First-principles data

Crystal & Space group & System & Method & Remark & Result \\
\hline
amorphous indium-zinc oxide (1:1 In:Zn) & - & O atom (neighbours Zn at 2.00 Å (which has 4 O), Zn at 2.06 Å (4 O), In at 2.24 Å (6 O), In at 2.29 Å (6 O)), pristine, quenched model 6, 1 eV broadening, energies calibrated against the measured ZnO peak & LAK with a full core hole on r²SCAN geometries & such values missed their lab check; a learned potential made the glass & onset of the O K-edge absorption (where the cross-section reaches 0.25 Mb) 531.67 eV; centroid of the O K-edge absorption (over 528 to 548 eV) 538.10 eV; peak energy of the O K-edge absorption (1st of 3 peaks) 533.7 eV; peak energy of the O K-edge absorption (2nd of 3 peaks) 538.1 eV; peak energy of the O K-edge absorption (3rd of 3 peaks) 542.6 eV \\
diffusion of the pair of substitutional Ru and a vacancy on Rh sites along the Σ5 (310)[001] symmetric tilt grain boundary in CsCl-type RhAl & - & - & r²SCAN & not checked against measurements & segregation energy from the same defect in bulk RhAl (negative if bound) -0.17 eV \\
hydroxylated monoclinic HfO2(-111), with 2.3 terminal OH and 2.3 bridging OH per nm² & - & band of the bend of OH bonded to two Hf (the highest in wavenumber of 4 such; one mode per cell) at the reacting site after the step O-HfCl3* + H2O → O-HfCl2(OH)* + HCl (earlier: HfCl4 binds at O-H and loses Cl as HCl), 1.3 nm² cell & r²SCAN+rVV10 & such values missed their lab check in r2SCAN+rVV10; the product may have lower forms & harmonic wavenumber 827 cm-1; harmonic wavenumber with D in place of H 609 cm-1 \\
gas-phase dissociative electron attachment e⁻ + V(OH)(OEt)3 → V(OEt)3 + OH⁻ & - & - & B2GP-PLYP-D3(BJ)//ωB97X-D3(BJ) & not checked against measurements & thermochemical threshold energy at 0 K 2.42 eV \\
amorphous InGaZnO4 & - & In atom (with a share of the trapped electrons; neighbours O at 2.17, 2.18, 2.23 and 2.28 Å; nearest metal In at 2.90 Å; 1.86 Å from the defect) at an O vacancy holding one H (charge -1; as H on metal; the missing O was bonded to 2 In and 1 Zn; nearest metals In at 1.8 Å, In at 1.9 Å, Zn at 2.2 Å, Ga at 2.8 Å and Ga at 3.0 Å) & HSE06 on r²SCAN geometries & such values missed their lab check, which had only other elements; a learned potential made the glass; the structure isn't a minimum in HSE06; it may ionize in a larger cell; metals trap two of the electrons, and in HSE06 such forms are almost never as stable as charge +1 & quadrupole coupling C_Q of ¹¹⁵In 325 MHz; field-gradient asymmetry η 0.49 \\
TiSi2 & Cmcm, orthorhombic & vacancy-assisted silver migration, replacing titanium, paired with a titanium vacancy, with a < c < b & RPBE on r²SCAN geometries & not checked against measurements & solute-vacancy binding energy (positive if they attract) 0.27 eV \\
[Ag(C2H7NO)2]+ in water & - & T-shaped, singlet, ligand bound by 1 alcohol OH and 2 amine N, protonated at alcohol O and coordinated alcohol O; ligand, in any protonation state: ethanolamine & B3LYP-D4/C-PCM with 12 explicit outer waters & - & mean bond length from Ag to the ligand's amine N 2.147 Å; mean bond length from Ag to the ligand's alcohol OH 2.882 Å; number of hydrogen bonds donated to the outer waters 5; number of hydrogen bonds accepted from the outer waters 3 \\
sapphire (Al2O3) & - & aluminum vacancy defect next to zinc incorporated on the aluminum sublattice, charge -2, spin 1, about C1 symmetry, nucleus: Al with 6 O at 1.83 to 1.96 Å, 4.66 Å from the atom with the most spin & PBEsol on HSE06 geometries & - & quadrupole coupling eQVzz/h of ²⁷Al -2.33 MHz; net spin on the atom (in its Voronoi cell) -0.002 electrons \\
transition state for N penetration into the Al-terminated Al3Ta(110) surface & - & N areal density 1.4 × 10¹⁴ cm⁻², lowest-energy subsurface site no deeper than 2.15 Å ↔ lowest-energy site at 2.15–5 Å depth & rev-vdW-DF2 & - & height of N above the clean surface's top atoms -2.66 Å; distance from N to the nearest Al 1.80 Å; distance from N to the nearest Ta 2.14 Å; Bader charge of N -2.20 e \\
the fourth transition state in the aqueous cleavage of the Si-O bond of SiF3-OSiH3 (a cluster model of SiO2) by water (helped by acetic acid) & - & 3 further explicit waters, etchant at 1 mol/L, associative path; at this point: Si-O breaks & B3LYP-D4/C-PCM & - & Si-O distance (bond to the leaving group) 3.024 Å; magnitude of the imaginary frequency 53 cm-1 \\
near-interface Ge_In in an a-HfO2/a-In3GaZn2O8 stack & - & 0.7 Å from interface 2 in a-In3GaZn2O8, coordinated by 6 O & HSE06 & one site in one model; one charge is only metastable; this method missed its lab check; includes rebonding & vertical level above valence band of amorphous In3GaZn2O8 (charge 0 to +1) 1.67 eV; relaxation energy after the vertical transition (charge 0 to +1) 2.14 eV; mass-weighted displacement ΔQ between the charge states (+1/0) 13.5 amu^½ Å \\
solid C12H24B2O4 (SMILES CC1(C)OB(B2OC(C)(C)C(C)(C)O2)OC1(C)C) & - & type: molecular crystal, space group: P21/c, Z (primitive): 2, model: ordered (actual crystal disordered) & rev-vdW-DF2 & - & mean B-O bond length 1.377 Å; mean B-B bond length 1.702 Å; shortest intermolecular O-H contact 2.44 Å; shortest intermolecular B-H contact 2.94 Å; shortest intermolecular H-H contact 2.27 Å \\